## clean molybdenum (110) surface, reaction BuSH → SBu* + H* (by S-H scission; BuSH = butanethiol), 1.12 nm² cell
r²SCAN+rVV10 results
q_Bader of the reacting Mo atom at the transition state: 0.01 e
q_Bader of the reacting S atom at the transition state: -0.35 e
q_Bader of the reacting H atom at the transition state: -0.05 e